First-principles data

We ran hybrid DFT (HSE06) on an N dangling bond (backed by three Ga) with added F near the interface of SiO2 on the polar faces of Al0.25Ga0.75N (1.1 Å into the Al0.25Ga0.75N from interface 2, the N face, (000-1), of Al0.25Ga0.75N against SiO2) (remark: one site in one model; the site was built around H, so may be tight; a lower structure may be missing; the passivant doesn't stay bonded at the defect; the defect moves or rebonds away from this site; not checked against measurements) and found that its detachment energy of fluorine as a free atom, with the charge state staying at -1 is 2.02 eV, its Eb vs. free F atom (EF = Ev + Eg/2 in Al0.25Ga0.75N, > 0 if bound) is 1.90 eV and its energy gain on capture of a neutral F atom from vacuum (Fermi level at the Al0.25Ga0.75N conduction-band minimum, positive if exothermic) is 3.31 eV.
When the gas-phase ligand exchange MoO2(acac)2 + AlCl3 → MoO2(acac)Cl + Al(acac)Cl2 (acac: acetylacetonate) is calculated with r2SCAN-D4//ωB97X-D3(BJ) (remark: not checked against measurements; part of the path wasn't followed, so the barrier may be higher), the 298 K enthalpy of the transition structure on the singlet PES relative to infinitely separated reactants is -90.7 kJ/mol.
We ran ωB97X-D3(BJ) on the gas-phase protolysis Ta(CH3)3Cl2 + PH3 → Ta(CH3)2(PH2)Cl2 + CH4 and found that its ΔS‡(298 K, 1 bar) relative to separated reactants on the singlet surface is -169.6 J/(mol K) and its ΔZPVE from the separated reactants to the singlet TS is 9.5 kJ/mol.
When the band of the wag of AsH2 bonded to Si (one mode per cell) at the reacting site after the step AsH3(g) → AsH2* + H* (at the two atoms of one dimer (bare Si and bare Sn)) on bare Si(001)-2×1 (simulation cell of 2.4 nm²) is calculated with DFT (PBEsol) (remark: not checked against measurements; the product may have lower forms), the surface-normal component of the infrared intensity per cell is 3.9 km/mol.
We ran r2SCAN+rVV10 on a shorted ferroelectric capacitor whose IrO2(101) electrodes meet the P4mm PbZr0.5Ti0.5O3(001) film with their O planes (11 cation planes thick, ending in PbO, ordered alloy, rutile IrO2 strained to fit the film, single domain) (remark: the same calculation in HSE06 missed its lab check; the electrode is strained by up to 5.9%; an interface reacted) and found that its n-type Schottky barrier with polarisation pointing away from the interface is 1.75 eV, its electron Schottky barrier height with polarization pointing toward the interface is 1.28 eV, its depth of the valence-band maximum below the electrode Fermi level (P away from the interface) is 1.06 eV and its hole Schottky barrier height with polarization pointing toward the interface is 1.53 eV.
When gaseous HfC17H35NO5 in the saturated vapor over solid Hf2(C8H14NO2)2(OiPr)6 (C8H14NO2 has SMILES COCCN=C(C)C=C(C)[O-]) (P-1 molecular crystal, 1 f.u. per primitive unit cell, hypothetical packing using the Zr analogue as template) is calculated with rev-vdW-DF2 (remark: this method missed its lab check on differences between like compounds; melting and decomposition are ignored; this method overstates metal-organics' vapor pressures, on average over tenfold; this functional's sublimation energies depend on the pseudopotentials), the mol. frac. at temp. where VP is 1 Torr is 0.99.
We ran ωB97X-D3(BJ) on the transition state of the gas-phase protolysis Rh(hfac)(CO)2 + HCOOH → Rh(HCOO)(CO)2 + Hhfac (singlet path; Hhfac: hexafluoroacetylacetone (enol), hfac: hexafluoroacetylacetonate) and found that its r(H–O) for the bond being formed is 1.13 Å and its H–O Mayer bond order (forming bond) is 0.66.
When an O atom (bonded to 4 In at 2.09 to 2.18 Å) in In-Zn-O in the amorphous phase (In:Zn at. ratio 5:1) (pristine, quenched model 3) is calculated with LAK on r2SCAN geometries (remark: such values missed their lab check; a learned potential made the glass), the ¹⁷O NMR quadrupolar coupling parameter C_Q is 1.90 MHz.
We ran DFT (r2SCAN) on a free-standing 1.34 nm diameter [100] nanowire of Os2Al3 (space group I4/mmm) (32 atoms per repeat, as Al19Os13) (remark: magnetic here, unlike the bulk, perhaps spuriously; functionals differ widely on its moments; its moments gain little, and may vanish with more k-points) and found that its maximum atomic magnetic moment is 0.42 Bohr magnetons, its minimum atomic magnetic moment m_min (negative when opposite to the largest moment) is -0.20 Bohr magnetons and its net magnetic moment per 32-atom cell (sum of atomic moments) is 0.82 Bohr magnetons.
We ran ωB97X-D3(BJ) on the In(CH3)2(NH2)···NH3 precursor complex on the gas-phase protolysis pathway to In(CH3)(NH2)2 + CH4 (in the singlet electronic state) and found that its r_In–C (bond cleaved in the reaction) is 2.15 Å, its MBO(In–C) for the bond broken during the reaction is 1.04, its r_H–N (bond cleaved in the reaction) is 1.01 Å, its MBO(H–N) for the bond broken during the reaction is 0.97, its d(In–N) for the bond formed by the reaction is 2.39 Å and its Mayer bond order of the In–N bond formed in the reaction is 0.28.
We ran hybrid DFT (HSE06) on the Mn interstitial in zinc-blende Si0.5Ge0.5 (space group F-43m) (an ordered alloy, charge +1, spin 2, about C3v symmetry, nucleus: Ge with 4 Si at 2.40 Å, 4.8 Å from the atom with the most spin) (remark: the isotropic part lacks core polarization) and found that its smallest-magnitude principal value of the ⁷³Ge hyperfine tensor is 2.44 MHz, its germanium-73 hyperfine tensor eigenvalue with the middle absolute value is 2.63 MHz and its principal ⁷³Ge HFCC of greatest magnitude is 2.63 MHz.
We ran dielectric-dependent range-separated hybrid r2SCAN on a vacancy of In beside an adatom of H in free-standing monolayer InSe (remark: one charge is never the lowest in HSE06 (negative U); such values missed their lab check) and found that its (0/+1) charge transition level above the VBM is 0.54 eV, its (0/+1) charge transition level below the CBM is 2.64 eV and its ε(+1/0) − E_vac is -6.41 eV.